{"formula": "In₄Ga₂P₃As₃", "sg": "Cm", "xc": "LDA", "remark": "doubtful: the gap is so narrow that the bands may be inverted", "conduction-band effective mass [m_e]": 0.02}
{"formula": "Ag₂TaNbO₆", "sg": "R3", "case": "+4.5% biaxial strain in the (0001) plane", "xc": "optB86b-vdW", "conduction-band effective mass [m_e]": 0.82}
{"formula": "Mn2Ni4PbGa", "sg": "R-3m", "xc": "vdW-DF-cx", "magnetic moment [Bohr magnetons per atom]": 1.01}
{"formula": "AgIn₄", "sg": "P6̄m2", "xc": "PBEsol", "volume per atom [Å^3/atom]": 23.5}
{"formula": "SnPbS2", "sg": "P4/mmm", "case": "+4.5% shear strain between [110] and [001]", "xc": "PBE", "total energy per atom referenced to zero strain [meV per atom]": 3.473, "shearing stress [GPa]": 0.936}
{"formula": "Cd5S2Se2Te", "sg": "R3m", "xc": "RPBE", "volume per atom [Å^3/atom]": 31.1}
{"formula": "Ni₅CuSb₂", "sg": "Amm2", "xc": "WC", "electronic density of states near the Fermi level (within about 0.2 eV) [states/eV per atom]": 0.820}
{"formula": "AgCuGa₂Se₄", "sg": "I4̄", "case": "at 3 GPa", "xc": "PET-OMAD-S (machine-learned potential)", "volume per atom [Å^3/atom]": 21.9}
{"formula": "Mo₁₀Ge₃Si₃", "sg": "Fmm2", "case": "-3.6% uniaxial strain along [100]", "xc": "PET-OMat-S (machine-learned potential)", "total energy per atom referenced to zero strain [meV per atom]": 20.58, "longitudinal stress in uniaxial tension (+) or compression (−) [GPa]": -12.41}
{"formula": "CsBiO₃", "sg": "Pm3̄m", "xc": "SCAN", "remark": "doubtful", "electronic density of states near the Fermi level (within about 0.2 eV) [states/eV per atom]": 0.502}
{"formula": "Zr₂Ti₂NbN₅", "sg": "Immm", "xc": "PBEsol", "maximum first-shell bond length around titanium [Å]": 2.204}
{"formula": "In₃Al₃N₂As₄", "sg": "P3m1", "xc": "revPBE+D3(BJ)", "volume per atom [Å^3/atom]": 20.7}
{"formula": "rokühnite (H₄FeO₂Cl₂)", "xc": "revTPSS", "calculated bandgap [eV]": 0.39}
{"formula": "InAlO₃", "sg": "I4/mcm", "xc": "PBE", "volume per atom [Å^3/atom]": 10.3}
{"formula": "Ti4Ta3VC8", "sg": "C2/m", "case": "+2.4% uniaxial strain along [001], other dimensions held", "xc": "PBE", "calculated bandgap [eV]": 0.00}
{"formula": "K₂AgMnF₆", "sg": "Fm3̄m", "xc": "PBE", "volume per atom [Å^3/atom]": 16.2}
{"formula": "PbSrSn₂O₆", "sg": "Fm3̄m", "xc": "r2SCAN", "remark": "doubtful", "hole eff. mass (directional harmonic avg.) [m_e]": 1.204}
{"formula": "CuGaS2", "sg": "R-3m", "xc": "r2SCAN", "electronic density of states near the Fermi level (within about 0.2 eV) [states/eV per atom]": 0.284, "⟨vF⟩ [10⁵ m/s]": 3.878}
{"formula": "Zn₃Al₂Ge₃N₈", "sg": "Cmm2", "case": "at 5 GPa", "xc": "PBE+D3", "remark": "doubtful", "electronic density of states near the Fermi level (within about 0.4 eV) [states/eV per atom]": 0.022}
{"formula": "SnGeSi₆", "sg": "P4̄2m", "case": "at 1.5 GPa", "xc": "PBE0", "calculated direct band gap [eV]": 1.398}
{"formula": "Mn3Fe3GaSi", "sg": "R3m", "xc": "MACE-MPA-0 (machine-learned potential)", "bulk elastic modulus [GPa]": 163}
{"formula": "RbCdF3", "sg": "Pm-3m", "case": "on the lattice of CsCdF3", "xc": "SevenNet-0 (machine-learned potential)", "remark": "without LO-TO splitting", "highest optical phonon frequency at Γ [cm⁻¹]": 322}
{"formula": "Mg₂CdSn₅O₈", "sg": "Pm", "case": "at 4 GPa", "xc": "PBE+D3(BJ)", "volume per atom [Å^3/atom]": 15.6}
{"formula": "zinc-blende GaN", "sg": "F-43m", "case": "+1% biaxial strain in the (001) plane", "xc": "PBEsol", "crystallographic density Dx [g/cm³]": 6.057, "mean nearest-neighbour distance [Å]": 1.954, "minimum first-shell distance around Ga [Å]": 1.954, "maximum first-shell bond length around gallium [Å]": 1.954, "strain along the (001) plane normal [%]": -1.103, "lab value": "unstrained GaN (zincblende, F-43m): density 6.095 g/cm³"}
{"formula": "rhenium ditelluride", "sg": "P3̄m1", "xc": "MACE-MPA-0 (machine-learned potential)", "remark": "doubtful: it includes the strain energy of another functional's geometry", "ΔE relative to 2H [meV per atom]": 60.71}
{"formula": "BiPS4", "sg": "I-4", "xc": "LDA", "hole eff. mass (directional harmonic avg.) [m_e]": 0.602, "polycrystalline shear modulus in the Voigt-Reuss-Hill approximation [GPa]": 9.06, "Young's modulus (Voigt–Reuss–Hill average) [GPa]": 25.15, "C11 [GPa]": 63.90, "C12 [GPa]": 43.86}
{"formula": "wurtzite cadmium(II) telluride", "case": "-3% biaxial strain in the (0001) plane", "xc": "r2SCAN", "hole eff. mass (directional harmonic avg.) [m_e]": 0.238, "lab value": "unstrained CdTe (zincblende, F-43m): hole mass 0.66 m_e"}
{"formula": "spinel ZnIn2O4", "sg": "Fd-3m", "xc": "PBE0@PBE", "calculated bandgap [eV]": 3.59}
{"formula": "aluminum orthotantalate", "sg": "P2₁", "xc": "mBJ", "conduction-band effective mass [m_e]": 2.70}
{"formula": "InSbSeTe₂", "sg": "Imm2", "case": "+1.2% biaxial strain in the (001) plane", "xc": "PBEsol", "calculated bandgap [eV]": 0.00}
{"formula": "IrRhCu₆", "sg": "P6̄m2", "case": "+1.6% biaxial strain in the (0001) plane", "xc": "PET-OMat-S (machine-learned potential)", "average in-plane stress (tensile positive) [GPa]": 4.454}
{"formula": "Pb₂CGe", "sg": "P4̄m2", "xc": "r2SCAN", "bulk elastic modulus [GPa]": 58}